## monoclinic Al2CdGeSbAs3 in Cm
PET-OMat-S (machine-learned potential) results
Debye temperature ΘD from the average sound velocity: 280.8 K